KSrBr3 (Cmcm), (100) surface, 8.8 Å film
functional: DFT (PBEsol)
ionization energy: 6.20 eV

Ti8Ta (I4/mmm)
functional: r²SCAN+D3(BJ)-ATM
theoretical VBM–CBM gap: 0.00 eV

YLuZn2P2O2 (P2/m)
functional: vdW-DF2
remark: doubtful: it includes the strain energy of another functional's geometry
formation energy referenced to the R-3m phases of LuZnPO and YZnPO: -0.142 meV/atom

Y3Sc5S8 (R-3m), In-on-Sc substitution (site 1 of 3), 1/10 substitution
functional: BEEF-vdW
remark: doubtful: it includes the strain energy of another functional's geometry
substitution energy: 2.73 eV

Nb4GaC2P (P-6m2), neutral C vacancy, 32-atom cell, from the pure elements
functional: MACE-MPA-0 (machine-learned potential)
formation enthalpy: 1.78 eV

InGa2AlSe4 (P3m1), Pb-on-Al substitution (next to 1 In and 3 Se), 1/6 substitution
functional: r²SCAN+rVV10
remark: doubtful: it includes the strain energy of another functional's geometry
substitution energy: 1.73 eV

Co4P4Te3Se (Pc)
functional: HSEsol
harmonic mean of the directional hole effective masses: 0.388 m_0
formation energy referenced to the Pbca phases of CoPSe and CoPTe: 19.86 meV/atom

MgY8S4 (C2/m), neutral Mg on the Y site (site 1 of 2), 26-site supercell, all Δμ = 0 relative to the elemental phases
functional: r2SCAN meta-GGA
formation enthalpy: 1.47 eV

Cd5SSe4(1 0 0) slab (I-4), 4.8 Å slab
functional: HSE06 hybrid DFT
mean nearest-neighbor separation: 2.500 Å
vertical distance between the film's topmost and bottommost nuclei: 4.007 Å
minimum interatomic distance: 2.468 Å

HfCoAl5 (P4/mmm), neutral Al vacancy (11-fold site), 28-atom cell, from the pure elements
functional: vdW-DF-cx
remark: doubtful: it includes the strain energy of another functional's geometry
formation enthalpy: 1.99 eV

Sc3Ru2IrAl3(10-10) slab (P-62m), 17.6 Å slab
functional: DFT (PBEsol)
γ_surf: 1.76 J/m2

Zr3Ti3Ge2Si (P-62m)
functional: r2SCAN meta-GGA
lattice parameter along the a axis: 7.044 Å
cell length c: 3.759 Å
crystallographic density D_x: 6.071 g cm⁻³
mean nearest-neighbor separation: 2.681 Å
minimum interatomic distance: 2.536 Å

Mo2PtC(10-10) slab (P-3m1), 5.0 Å slab
functional: HSE12s
vacuum work function: 4.31 eV

A15 Mo3Pt (Pm-3n)
functional: DFT-LDA
near-Fermi-level density of states (DOS, window half-width ≈ 0.4 eV): 1.018 states/eV per atom

WPd2Au2 (Cm)
functional: EAM (force field)
K_0: 160 GPa

Au7Al5 (C2/m), Pd-on-Au substitution (next to 4 Al and 9 Au), 1/21 substitution
functional: DFT (PBEsol)
substitution energy: -0.87 eV

Au3Cu (Pm-3m), Rh substituting for Au, 1 in 24
functional: HSE06 hybrid DFT
remark: doubtful
substitution energy: 0.13 eV

Mo6PtAg (Pm-3)
functional: r2SCAN meta-GGA
lattice parameter along the a axis: 5.004 Å

Pd2Ni, slab model of the (001) surface, ~12 Å slab cut parallel to {110} of the cubic parent structure, with Pt occupying the outermost Pd sites
functional: r2SCAN meta-GGA
vacuum work function: 5.01 eV

Ba4SbBiO(1 0 0) slab (I4mm), 13.0 Å slab
functional: DFT (PBEsol)
vacuum work function: 2.62 eV

LaRh2GaGe (I4mm)
functional: r²SCAN+SOC
near-Fermi-level density of states (DOS, window half-width ≈ 0.4 eV): 0.472 states/eV per atom

SnSi5C2Ge4 (P3m1), neutral Ge vacancy (site 3 of 4), supercell size: 36 atoms
functional: BLYP
near-Fermi-level density of states (DOS, window half-width ≈ 0.4 eV): 0.189 states/eV per atom

Ta6SbAs8P3 (Cm), far pair
functional: OFR2
near-Fermi-level density of states (DOS, window half-width ≈ 0.4 eV): 0.149 states/eV per atom

Cs2KInBr4 (P2/m), neutral Cs on the K site, 32-site supercell, all Δμ = 0 relative to the elemental phases
functional: vdW-DF-cx
remark: doubtful: it includes the strain energy of another functional's geometry
formation enthalpy: -0.14 eV